First-principles data

La₂Pd₄GaGe₃ in P4̄m2 by DFT (r2SCAN) -> unscreened Drude plasma energy 4.29 eV, minimum principal-axis bare plasma energy ħω_p,min 3.07 eV, lowest plasmon frequency 13.01 eV, LSPR quality factor −ε′/ε″ (λ = 633 nm) 0.38, solar absorptance of an opaque sample 39 %, luminous transmittance T_lum for a 10 nm thin film 38 %